First-principles data

formula & case & method & remark & initial-state chemical shift of the Zn 1s binding energy from its mean in the defect-free film [eV] & initial-state zinc 1s core-electron binding energy minus that of the same atom without the defect [eV] \\
\hline
low-density amorphous structure of InGaZnO4 at 5.53 grams per cubic centimetre & Zn atom (bonded to 5 O; 3.06 Å from the defect) at interstitial H (charge +1; as a hydroxyl; nearest metals Zn at 2.3 Å, Ga at 2.4 Å, Zn at 2.8 Å, Zn at 2.9 Å and Zn at 3.1 Å) & DFT (r2SCAN) & not checked against measurements; a learned potential made the glass; without the cell's charged background, about 0.2 eV higher per unit of positive charge; with the core hole its sign may differ & 0.22 & 0.11 \\